First-principles data

1. rocksalt MgO with 8 Mg replaced by Sr in a supercell of 16 formula units, stress-free P1 structure, one SQS configuration, axes of the pseudocubic cell with a ≤ b ≤ c: LDA (remark: the same calculation in r2SCAN+rVV10 missed its lab check) soft-mode share of the ionic permittivity along b 0.13
2. perovskite KNbO3, stress-free, space group R3m, pseudocubic axes a ≤ b ≤ c: PBEsol (remark: the same calculation in r2SCAN+rVV10 missed its lab check; the cell is polar, so this may be a frozen ferroelectric's response; one mode may be slightly unstable) soft-mode share of the ionic permittivity along b 0.72, soft-mode share of the ionic permittivity along c 0.72